Formula	Space group	Case	Method	Remark	Result
GaN(0001), with OH on three in four of the top Ga atoms and H2O on the rest	-	band of the Ga-O stretch of OH bonded to Ga (mixed with the torsion of OH bonded to Ga; motion of the slab's own bonds; 10 modes per cell), 1.0 nm² cell	r2SCAN+rVV10	the slab has an unscreened polarization field	harmonic wavenumber of the band's lowest mode 566 cm-1; harmonic wavenumber of the band's highest mode 633 cm-1; harmonic wavenumber (as seen by a field normal to the surface) 627 cm-1; harmonic wavenumber (as seen by a field parallel to the surface) 592 cm-1
β-Si3N4	#176	Ti in an interstitial position (Ti(i)), net spin 1 μB at charge -1 and 0 μB at charge -2	r²SCAN	one charge is never the lowest (negative U)	mass-weighted displacement ΔQ between the charge states (-1/-2) 2.12 amu^½ Å; largest displacement of an atom between the charge states (-1/-2) 0.22 Å
gaseous ScPhCl2	-	-	PBE0-D3(BJ)	-	Sc-C distance (centre to ligand) 2.095 Å; Sc-Cl distance (centre to ligand) 2.295 Å; intrinsic atomic orbital charge on the central Sc 1.29 e; Bader charge on the central Sc 1.95 e
amorphous phase of InGaZnO4 (3 K/ps quench)	-	O atom (bonded to 1 In and 2 Zn; 2.58 Å from the defect) at an O vacancy (charge 0; the missing O was bonded to 1 In, 1 Ga and 2 Zn; nearest metals Ga at 1.7 Å, Zn at 1.7 Å, In at 2.6 Å, Zn at 2.8 Å and Ga at 3.7 Å)	r²SCAN	not checked against measurements; a learned potential made the glass; with the core hole its sign may differ	initial-state O 1s binding-energy shift (relative to its element's mean in the defect-free film) -0.15 eV; initial-state O 1s binding-energy shift (relative to the same atom without the defect) 0.11 eV
a 5-atom Cu cluster on bare GaAs(110)	-	lowest form found, unreacted with the surface	GGA-PBEsol	the same calculation in r2SCAN+rVV10 missed its lab check; an atom lies within the surface; may include a change of the surface itself; rests on an intact structure that is metastable against reacting with the surface	energy to detach one atom as an isolated adatom 0.84 eV
reaction HCOOH* → HCO* + OH* on Ru(10-15) precovered with 0.6 cymene per nm²	-	1.69 nm² cell, cymene: p-cymene	rev-vdW-DF2	this method missed its lab check on clean surfaces' barriers; the search may have missed a lower arrangement of the layer; any barrier to entering the layer is left out	energy of the transition state relative to the gas-phase reactant -0.84 eV
one S atom filling a single Ni vacancy 0.3 Å beneath the Ni/Si-terminated (111) facet of NiSi	-	axes b < a < c, S relaxes off the site	RPBE on rescaled rev-vdW-DF2 geometries	the same calculation in rev-vdW-DF2 missed its lab check on pure metals	substitution energy (S taken from gaseous H2S minus H2, Ni returned to ferromagnetic solid Ni) 0.25 eV; segregation energy (from the like site 4.0 Å deep, negative if this site is favored) -3.11 eV
amorphous In-Ga-Zn oxide (In:Ga:Zn = 4:1:1)	-	O atom (bonded to 2 In and 2 Zn; 2.93 Å from the defect) at interstitial H (charge -1; as H on metal; nearest metals In at 1.7 Å, In at 2.1 Å, In at 3.1 Å, Ga at 3.2 Å and Ga at 3.4 Å)	HSE06 on r2SCAN geometries	such values missed their lab check; a learned potential made the glass; usually not the lowest form at this charge	quadrupole coupling C_Q of ¹⁷O 2.51 MHz
surface reaction SiH4_ads → SiH3_ads + H_ads on Mo(110) with 3.6 × 10¹⁴ cm⁻² of preadsorbed Br	-	1.12 nm² cell	RPBE//rev-vdW-DF2	not checked against measurements; an adsorbed state may be short-lived; it may split as it lands	reaction energy (each species adsorbed separately) -0.49 eV
CoCl2 (bulk)	R-3m	etch reaction CoCl2(s) + 2 PEt3(g) → CoCl2(PEt3)2(g)	rev-vdW-DF2//r2SCAN+rVV10	only r2SCAN+rVV10 has a lab check's verdict; another spin state is close in energy	overall reaction energy per atom removed -1.15 eV
Ge	-	substitutional Bi (Bi(Ge)), charge +1, no free-carrier scattering, 1e20 defects/cm³	HSE06 (partly with r2SCAN force constants) + T-matrix and Boltzmann transport	the same calculation in r2SCAN missed its lab check on dopants that give free carriers	mean phonon-defect scattering rate from the mass change alone (0.5 THz) 0.040 ns⁻¹; mean phonon-defect scattering rate from the mass change alone (1 THz) 0.95 ns⁻¹; mean phonon-defect scattering rate from the mass change alone (1.5 THz) 14 ns⁻¹; mean phonon-defect scattering rate from the mass change alone (2 THz) 75 ns⁻¹; mean phonon-defect scattering rate from the mass change alone (3 THz) 25 ns⁻¹; mean phonon-defect scattering rate from the mass change alone (4 THz) 11 ns⁻¹
anatase-phase TiO2 in which 1 Ba and 2 Ta replace Ti atoms in a cell of 8 formula units	-	lowest arrangement found, stress-free	r2SCAN+rVV10	this method missed its lab check; the rutile cell is probably only metastable; the rutile cell is partly reconstructed; these methods wrongly put other TiO2 phases below rutile	energy relative to the rutile phase -140.8 meV per formula unit
dissociative electron attachment to gas-phase SiOCl2 yielding Cl⁻ and SiOCl	-	-	CCSD(T)//ωB97X-D3(BJ)	not checked against measurements	thermochemical threshold energy at 0 K 0.79 eV
wurtzite ZnO	P63mc	Cu on Zn's site next to N on O's site, charge 0, spin 1, about C1 symmetry, nucleus: Zn with 3 O at 1.96 Å and 1 N at 2.06 Å, 3.16 Å from the atom with the most spin	HSE06	the isotropic part lacks core polarization	principal ⁶⁷Zn hyperfine value (smallest in size) 0.05 MHz; principal ⁶⁷Zn hyperfine value (middle in size) -0.63 MHz; principal ⁶⁷Zn hyperfine value (largest in size) 12.5 MHz
alpha-Al2O3	#167	substitutional P on the O site (P(O)), net spin 0 μB at charge +3 and 1 μB at charge +2, in a metastable form at charge +3	r²SCAN	it has rearranged away from the named sites; one charge is never the lowest (negative U); such energies were too low in their lab check	vertical emission energy if radiative (electron capture at charge +3) 2.32 eV; vertical photoionization energy (electron release from charge +2) 7.08 eV; vertical emission energy if radiative (hole capture at charge +2) 0.07 eV; vertical photoionization energy (hole release from charge +3) 4.83 eV
the aqueous cleavage of the Ga-As bond of Ga(OH)2(H2O)-AsH2 (a cluster model of GaAs) by acid hydrolysis with H3O⁺	-	no further explicit waters, etchant at 1 mol/L, hydrolysis	PBE0-D3(BJ)/SMD//B3LYP-D4	this method missed its lab check; the metal has fewer neighbors than in many solids, so may react far more easily than its film; the metal may hold too few waters; with so few waters the separated reactants lie too high, so the etchant seems too reactive; ωB97M-V's barriers on metals are below measured ones	Gibbs energy barrier at 25 °C (largest rise from the reactants or any minimum reached first) 69.5 kJ/mol; log10 of the Eyring rate per bond in s⁻¹ (25 °C, 1 mol/L of etchant) 0.6
triclinic Hf1 O4 Zr1	#2	B in an interstitial position (B(i)), an ordered alloy	HSE06	a lower state may be missing; the host's gap may be too narrow; this method missed its lab check	transition level above valence band (+3/+1) 3.94 eV; transition level below conduction band (+3/+1) 1.51 eV
gaseous BMe2(OAc)	-	-	PBE0-D3(BJ)	-	dipole moment 2.81 D; HOMO energy -8.40 eV; calculated HOMO-LUMO gap 7.86 eV; zero-point energy 342.0 kJ/mol; standard entropy at 298 K 373 J/(mol K); harmonic wavenumber of the strongest infrared band 1607 cm-1
a-HfO2 with an OH site density of 6.7 sites/nm²	-	reaction [C4H4N]* + HfCl4 → Cl* + [C4H4N]HfCl3 at a full inhibitor layer of pyrrole (bound by pyrrole + OH* → C4H4N* + H2O; 3.3 per nm²), less one molecule per cell,, 1.19 nm² cell	rev-vdW-DF2//r2SCAN+rVV10	not checked against measurements; in the adsorbed product the ligand only bridges to the surface; one patch of a glass that a learned potential made	reaction energy (from the separated reactants to the adsorbed products) -0.82 eV
amorphous In-Ga-Zn-O (In:Ga:Zn = 3:1:2)	-	H atom (neighbours Zn at 1.80 Å (which has 5 O), In at 1.90 Å (4 O); nearest O at 2.68 and 2.69 Å) at an O vacancy holding one H (charge +1; as H on metal; the missing O was bonded to 2 In and 2 Zn; nearest metals Zn at 1.8 Å, In at 2.1 Å, In at 2.5 Å, Zn at 2.6 Å and In at 3.1 Å)	LAK on r2SCAN geometries	such values missed their lab check, which had only other elements; a learned potential made the glass	quadrupole coupling C_Q of ²H 0.063 MHz; field-gradient asymmetry η 0.09
the aqueous cleavage of the Si-N bond of SiF3-NHSiH3 (a cluster model of silicon nitride) by water (helped by H2PO4⁻)	-	3 further explicit waters, etchant at 1 mol/L, associative path	LC-ωPBE-D3(BJ)/SMD//B3LYP-D4	this method missed its lab check	Gibbs energy of the seventh intermediate relative to the separated reactants (adduct, 25 °C) -38.2 kJ/mol; Gibbs energy of the eighth transition state relative to the separated reactants (Si-N breaks, 25 °C) -11.0 kJ/mol; Gibbs energy of the product complex relative to the separated reactants (25 °C) -49.4 kJ/mol
perovskite SrTiO3 with 1 Mg for Sr in 8 formula units	-	stress-free, space group Amm2	r2SCAN+rVV10	not checked against measurements	share of O in the valence band edge 0.98; share of Ti in the conduction band edge 0.92; share of O in the conduction band edge 0.06
one F atom replacing one O atom in amorphous In-Ga-Zn oxide (In:Ga:Zn atomic ratio 10:1:1)	-	at an O site originally bonded to In at 2.09 Å, In at 2.15 Å, In at 2.18 Å	r²SCAN	a learned potential made the glass; not checked against measurements; one site in one model	reaction energy of filling the O vacancy (negative if favourable) (from ½F2, charge 0 when empty and +1 when filled, Fermi level at the conduction band minimum) -5.08 eV; reaction energy of filling the O vacancy (negative if favourable) (from ½F2, charge +2 when empty and +1 when filled, Fermi level at the conduction band minimum) -4.45 eV
the reaction Mo(CO)3* → Mo(CO)2* + CO* on Si-terminated tetragonal MoSi2(112)	-	-	r2SCAN+rVV10//rev-vdW-DF2	this method puts whole depositions too far uphill	reaction energy (each species adsorbed separately) 0.61 eV